DFT results

Within r2SCAN, a neutral Mg vacancy in MgCdZn2Te4 (space group I-4) (40-atom cell, from the pure elements) (remark: doubtful) is found to have a formation energy of 3.8 eV.

Within HSE06, the Ga<sub>Al</sub><sup>×</sup> defect (site 3 of 4) in GaAl<sub>7</sub>N<sub>8</sub> (space group Fmm2, no. 42) (64-atom supercell, elemental reference states) is found to have a formation energy of 2.4 eV.

The V<sub>Ga</sub><sup>×</sup> defect in PdGaF<sub>6</sub> (space group P-1, no. 2) (32-atom supercell, elemental reference states) was studied in r2SCAN, where its formation energy equals 8.1 eV.

A neutral Rb vacancy in CsRbCd2P2 (space group P-3m1) (24-atom cell, from the pure elements) was studied in LDA (remark: doubtful: it includes the strain energy of another functional's geometry), where its formation energy equals 2.2 eV.

Within r2SCAN+rVV10, the V<sub>Co</sub><sup>×</sup> defect (site 2 of 2) in Co<sub>2</sub>PdNi (space group I-4m2, no. 119) (32-atom supercell, elemental reference states) is found to have a formation energy of 1.8 eV.

Within PBEsol, the Zn<sub>In</sub><sup>×</sup> defect in Y<sub>2</sub>Zn<sub>2</sub>In (space group P4/mbm, no. 127) (30-atom supercell, elemental reference states) is found to have a formation energy of 0.8 eV.

Within SevenNet-0 (machine-learned potential), a neutral Fe vacancy (site 1 of 4) in MnFe15 (space group Pm-3m) (32-atom cell, Fe-rich) is found to have a formation energy of 1.4 eV.

Within OFR2, the V<sub>Ga</sub><sup>×</sup> defect (next to 7 Ga, 6 Ni and 1 Sc) in ScNi<sub>5</sub>Ga<sub>7</sub> (space group C2, no. 5) (26-atom supercell, elemental reference states) (remark: doubtful: it includes the strain energy of another functional's geometry) is found to have a formation energy of 1.0 eV.

The V<sub>Cl</sub><sup>×</sup> defect (site 3 of 6) in Li<sub>2</sub>AgMnCl<sub>6</sub> (space group P1, no. 1) (30-atom supercell, elemental reference states) was studied in HSE06 (remark: doubtful: it includes the strain energy of another functional's geometry), where its formation energy equals 0.6 eV.

A neutral Si vacancy (site 1 of 8) in GeSi4C2 (space group Cm) (42-atom cell, from the pure elements) was studied in PBEsol, where its formation energy equals -0.9 eV.

Within r2SCAN+D3(BJ), the H<sub>i</sub><sup>×</sup> defect in Nb<sub>2</sub>Te (space group P4/nmm, no. 129) (Te-rich limit, 24-atom supercell) is found to have a formation energy of -0.3 eV.

The Pt<sub>Pd</sub><sup>×</sup> defect in VCoPtPd (space group I-4m2, no. 119) (32-atom supercell, elemental reference states) was studied in r2SCAN (remark: doubtful), where its formation energy equals -0.5 eV.

Within PET-MAD-S 1.6 (machine-learned potential), the V<sub>Ta</sub><sup>×</sup> defect in TaW<sub>2</sub>Mo (space group F-43m, no. 216) (32-atom supercell, elemental reference states) is found to have a formation energy of 3.7 eV.

The Mn<sub>Ru</sub><sup>×</sup> defect (next to 12 Mn, 1 Nb and 3 Ru) in NbMn<sub>8</sub>Ru<sub>3</sub> (space group P3m1, no. 156) (36-atom supercell, elemental reference states) was studied in r2SCAN+rVV10 (remark: doubtful: the cells may be in different spin or electronic states, so their differences needn't come from the stated change), where its formation energy equals -1.0 eV.

Within MS0, the Mg<sub>Pb</sub><sup>×</sup> defect (site 1 of 3) in MgPb<sub>3</sub>S<sub>3</sub>Se (space group R3m, no. 160) (32-atom supercell, elemental reference states) (remark: doubtful: it includes the strain energy of another functional's geometry) is found to have a formation energy of -1.6 eV.

Within PET-OMat-S (machine-learned potential), the Au<sub>Zn</sub><sup>×</sup> defect in Mg<sub>3</sub>Au<sub>2</sub>Zn<sub>2</sub> (space group Cmmm, no. 65) (28-atom supercell, elemental reference states) is found to have a formation energy of -0.8 eV.

Within PBEsol, a neutral La vacancy in LaRhAsO (space group P4/nmm) (32-atom cell, from the pure elements) is found to have a formation energy of 6.1 eV.

The V<sub>Mg</sub><sup>×</sup> defect (next to 3 Ga, 3 In and 8 Mg) in Mg<sub>7</sub>In<sub>2</sub>Ga (space group P3m1, no. 156) (40-atom supercell, elemental reference states) was studied in r2SCAN, where its formation energy equals -0.1 eV.

The V<sub>O</sub><sup>×</sup> defect (next to 1 Mn and 2 Ti) in TiMnO<sub>4</sub> (space group Cccm, no. 66) (36-atom supercell, elemental reference states) was studied in HSE06 (remark: doubtful: it includes the strain energy of another functional's geometry), where its formation energy equals 2.9 eV.

Within HSE06, a neutral O interstitial in Mo4S3Se2Te3 (space group Pm) (24-atom cell, from the pure elements) (remark: doubtful: it includes the strain energy of another functional's geometry) is found to have a formation energy of 0.9 eV.

Within MACE-MPA-0 (machine-learned potential), a neutral Tl vacancy in Na2LiTlCl6 (space group R3) (40-atom cell, from the pure elements) is found to have a formation energy of 5.0 eV.

Within SG4, a neutral Au-on-Cu antisite in AuCu2Sn3 (space group P63/mmc) (36-atom cell, from the pure elements) (remark: doubtful: it includes the strain energy of another functional's geometry) is found to have a formation energy of -0.2 eV.

The V<sub>Te</sub><sup>×</sup> defect (4-fold site) in BaMo<sub>6</sub>Te<sub>8</sub> (space group R-3, no. 148) (30-atom supercell, elemental reference states) was studied in MS-PBEl (remark: doubtful: it includes the strain energy of another functional's geometry), where its formation energy equals 2.7 eV.

Within PBEsol, the Vac<sub>V</sub><sup>×</sup> defect (site 2 of 2) in V<sub>4</sub>W<sub>3</sub> (space group I4/mmm, no. 139) (V-rich limit, 35-atom supercell) is found to have a formation energy of 3.5 eV.